{"formula": "Mg2NiIr5B2", "sg": "P4/mbm", "xc": "r²SCAN", "Ni 3d electron count per atom (filled states)": 8.6, "occupied Ni 3d band centre relative to EF [eV]": -2.25, "Ir 5d electron count per atom (filled states)": 8.1, "occupied Ir 5d band centre relative to EF [eV]": -3.23, "B 2p electron count per atom (filled states)": 2.7, "occupied B 2p band centre relative to EF [eV]": -5.35}
{"formula": "LaRuGa", "sg": "Pnma", "xc": "r²SCAN", "average La Bader charge [e]": 1.24, "average Ru Bader charge [e]": -1.06, "average Ga Bader charge [e]": -0.19}
{"formula": "Cs3SmTb2Te6", "sg": "C2/m", "xc": "r2SCAN+rVV10 shifted to the HSE06 gap", "index of refraction at 589 nm for light polarized perpendicular to the ab-plane": 2.63, "n (E ∥ b, λ = 589 nm)": 2.85, "refractive index n along [100] at λ = 589 nm": 2.85}
{"formula": "FeCoNiIr", "sg": "Pmmm", "xc": "r²SCAN", "C11 [GPa]": 283, "C12 [GPa]": 192, "C13 [GPa]": 207, "C22 [GPa]": 267, "C23 [GPa]": 168, "C33 [GPa]": 298}